Compound  Symmetry  System  Method  Remark  Result
NbPtGe  Pnma  (010) surface, 9.8 Å film  HSE06  doubtful: it includes the strain energy of another functional's geometry  surface formation energy 2.11 J m-2
TiRhP  P31m  -  WC  -  density of states within about 0.4 eV of the Fermi energy 0.684 states/eV per atom
V5Ga2C3  R-3m  neutral V-on-Ga antisite, 40-atom cell  BEEF-vdW  -  density of states within about 0.4 eV of the Fermi energy 0.602 states/eV per atom
Ca₄Ag₂BiSbS₈  C2/m  -  r²SCAN  doubtful  CBM effective mass 0.34 m_e